At the DFT-PBEsol level, CrGa in Cmcm shows a formation energy of 0.16 eV per atom.